First-principles data

Calculations on Sc on Hf's site next to Sc on Hf's site in monoclinic HfO2 (P21/c) (charge -1, spin 1/2, about C1 symmetry, nucleus: O with 3 Hf at 2.04 to 2.18 Å, 2.71 Å from the atom with the most spin) with HSE06 hybrid DFT (remark: this charge is never the stable one; the sign means little, as η is near 1) yield a quadrupole coupling eQVzz/h of ¹⁷O of 1.41 MHz and a field-gradient asymmetry η of 0.94.